DFT results

Calculations on an N atom (bonded to 1 H at 1.02 Å and 3 Si at 1.79 to 1.91 Å; 3.4 Å from the defect's centre; 3.2 Å into the amorphous Si3N4 from the interface at the metal face (0001) of Al0.25Ga0.75N) at an N vacancy (charge 0; spin moment 1 μB; 3.4 Å into the amorphous Si3N4 from the interface at the metal face (0001) of Al0.25Ga0.75N) in a stack of Si3N4 on the polar faces of Al0.25Ga0.75N with hybrid DFT (HSE06) (remark: one small model of the interface) yield a ground-state intrinsic atomic orbital (IAO) charge on the nitrogen atom of -0.93 e. Calculations on an N atom (bonded to 4 Si at 1.76 to 1.98 Å; 1.9 Å from the defect's centre; 3.5 Å into the amorphous Si3N4 from the interface) at a Si dangling bond (backed by two N and one O) (charge +1; 1.9 Å into the amorphous Si3N4 from the interface) in a stack of SiO2 on Si3N4 with hybrid DFT (HSE06) (remark: one small model of the interface) yield a ground-state intrinsic atomic orbital (IAO) charge on the nitrogen atom of -1.01 e. Calculations on an N atom (bonded to 3 Si at 1.70 to 1.81 Å; 1.7 Å from the defect's centre; 0.9 Å into the 4H-SiC from the interface) at a Si dangling bond (backed by two C and one N) (charge +1; 0.9 Å into the 4H-SiC from the interface) in a stack of nitrided SiO2 on 4H-SiC(11-20) with hybrid DFT (HSE06) (remark: one small model of the interface) yield a ground-state intrinsic atomic orbital (IAO) charge on the nitrogen atom of -1.04 e. With hybrid DFT (HSE06), we obtain for an N atom (bonded to 2 Si at 1.73 to 1.75 Å and 1 Ga at 1.94 Å; 3.1 Å from the defect's centre; 1.2 Å into the amorphous Si3N4 from the interface at the Ga face (0001) of GaN) at an N vacancy (charge -1; 1.4 Å into the GaN from the interface at the Ga face (0001) of GaN) in a stack of Si3N4 on the polar faces of GaN (remark: one small model of the interface) a ground-state intrinsic atomic orbital (IAO) charge on the nitrogen atom of -1.06 e. With hybrid DFT (HSE06), we obtain for an N atom (bonded to 3 Si at 1.71 to 1.72 Å; 3.0 Å into the amorphous Si4O5N2 from the interface) in a stack of Si₄O₅N₂ on (001) silicon (remark: one small model of the interface) a ground-state intrinsic atomic orbital (IAO) charge on the nitrogen atom of -1.18 e. With hybrid DFT (HSE06), we obtain for an N atom (bonded to 3 Si at 1.80 to 1.88 Å; 1.0 Å into the amorphous Si3N4 from the interface) in a stack of Si₃N₄ on (111) silicon (remark: one small model of the interface) a ground-state intrinsic atomic orbital (IAO) charge on the nitrogen atom of -1.01 e.